formula	system	theory	remark	relative energy with respect to the ferroelectric Pca2_1 film [meV per formula unit]
tetragonal (P42/nmc) HfO2	clamped to the polar phase's (111) plane at -1% biaxial strain, in its own lowest orientation	DFT (r2SCAN)	the same calculation in r2SCAN+rVV10 missed its lab check; the tetragonal cell has distorted in this method	63.4
P42/nmc tetragonal HfO2 containing 6.25% titanium on the metal sites	clamped to the polar phase's (111) plane at +2% biaxial strain, in its own lowest orientation, one quasi-random Hf30Ti2O64 cell	DFT (LDA)	the same calculation in r2SCAN+rVV10 missed its lab check; the tetragonal cell is distorted, and is tetragonal only on average	29.8
Ti-doped monoclinic ZrO2 (P21/c) with 6.25% of cation sites substituted	clamped to the polar phase's (001) plane at -2% biaxial strain, in its own lowest orientation, one quasi-random Zr30Ti2O64 cell	HSE06 on r²SCAN+rVV10 geometries	not checked against measurements	-54.4
P42/nmc tetragonal Hf0.5Zr0.5O2 containing 6.25% titanium on the metal sites	clamped to the polar phase's (111) plane at +1% biaxial strain, in its own lowest orientation, one quasi-random Hf15Zr15Ti2O64 cell	HSE06 on r²SCAN+rVV10 geometries	the same calculation in r2SCAN+rVV10 missed its lab check	32.2
Sr-doped Pbcn HfO2 (3.12 cat.% Sr) with compensating O vacancies on 1.56% of O sites	clamped to the polar phase's (001) plane at -2% biaxial strain, in its own lowest orientation, one quasi-random Hf31SrO63 cell	DFT (PBEsol)	not checked against measurements	43.8